Computed values

gas-phase dissociative ionization e⁻ + Rh(Me-amd)(C2H4)2 → Rh(C2H4)2⁺ + Me-amd + 2 e⁻, Me-amd: N,N'-dimethylacetamidinato | r²SCAN-D4//ωB97X-D3(BJ) (remark: not checked against measurements; a ground state's spin is unsure) | thermochemical threshold at 0 K 10.09 eV
wurtzite GaN in P6$_3$mc, #186, P at the Ga position ($\mathrm{P_{Ga}}$), charge +2, C3v symmetry, local vibrational mode: the 3rd highest of 5, mainly a stretch of N-P | r2SCAN (remark: may lie within the host's longitudinal optical band) | harmonic wavenumber ν̃ 783 cm-1 | harmonic frequency ω with nitrogen-15 substituted for one nitrogen-14 atom at a distance of 1.70 Å from the defect's phosphorus 769 cm-1
AlMe3 adsorbed on InP(100)-(2×2), ending in P dimers with one H each, coverage 0.72 per nm², intact | HSE06-D3//r²SCAN+rVV10 (remark: not checked against measurements; at best metastable, as a reacted form is lower in r2SCAN+rVV10) | adsorption energy relative to half a TMA dimer in the gas phase -0.76 eV
a-C:H (36 at.% H, C$_{96}$H$_{54}$), one N2 molecule, at one cell's lowest site, centred 2.15 Å from the nearest atom of the undisturbed glass, closest contact N to H 2.16 Å | PBE0-D3(BJ) on r²SCAN+rVV10 geometries (remark: not checked against measurements; the glass is a bond-switching model; for the intact gas, which may also react with the glass) | solution energy (relative to the free gas, negative if bound) 0.34 eV
indium gallium zinc oxide InGaZnO$_4$ in P2/m, #10, interstitial N atom ($\mathrm{N_{i}}$), with its cations ordered, in the lowest form on its migration path | HSE06 (remark: a rival form or path lies close; not checked against measurements) | lowest principal elastic dipole moment at charge -1 and E$_F$ = E$_v$ (positive sign: defect expands the lattice) 4.3 eV | intermediate principal value of the force dipole tensor (elastic dipole, positive for dilation of the crystal) in the -1 charge state, E$_F$ at the valence band top 13.2 eV | P$_{max}$(q = -1, E$_F$ = E$_{VBM}$), largest eigenvalue of the elastic dipole tensor (positive = expansion) 23.0 eV
gas-phase dissociation GeMeCl2⁺ → GeCl2⁺ + CH3 | ωB97M-V//ωB97X-D3(BJ) (remark: not checked against measurements) | fragmentation energy at 0 K 3.70 eV
O migration along a Σ3 [1$\bar{1}$0](112) symmetric tilt boundary of bcc-Mo | r2SCAN (remark: this method missed its lab check; the saddle lies below the minimum in this method, so it's no true barrier) | activation energy difference relative to bulk diffusion, along the easiest direction 1.05 eV | Q$_{gb}$ − Q$_v$ + E$_{seg}$ (minimum over directions, E$_{seg}$ < 0 for segregation) -0.58 eV
HNMe2 adsorbed on hydroxylated monoclinic HfO2(001), with 7.6 bridging OH per nm², coverage 0.95 per nm², intact | RPBE-D3//r²SCAN+rVV10 (remark: not checked against measurements) | E$_{ad}$ (negative values indicate attraction to the surface) -0.93 eV